DFT results

r²SCAN+U run on NiPdF6 (R-3) finished: hole mass (in the ab plane) = 5.6 m_e, hole mass (along c) = 3.8 m_e
r²SCAN+rVV10 shifted to the HSE06 gap run on KLi2AsSe4 (I-42m) finished: refractive index at long wavelengths = 2.29, electronic permittivity = 5.25, refractive index at 589 nm = 2.47, birefringence at long wavelengths = 0.070, birefringence at 589 nm = 0.087, onset of direct absorption at 1 per μm = 2.70 eV